r²SCAN on HSE06 geometries predicts that the (B_Al + V_Al) complex in w-AlN (charge -2, spin 1/2, about C1 symmetry, nucleus: Al with 4 N at 1.88 to 1.90 Å, 4.65 Å from the atom with the most spin) has a ²⁷Al quadrupolar coupling constant of 2.12 MHz and a spin-up minus spin-down electron count in the atom's Voronoi cell of 0.003 electrons.
r²SCAN on HSE06 geometries predicts that Zr_Al in alpha-Al2O3 in R-3c, rhombohedral (charge -1, spin 1, about C3 symmetry, nucleus: Al with 6 O at 1.81 to 1.99 Å, 3.63 Å from the atom with the most spin, mean of 3 alike) has a ²⁷Al quadrupolar coupling constant of -4.26 MHz and a spin-up minus spin-down electron count in the atom's Voronoi cell of 0.004 electrons.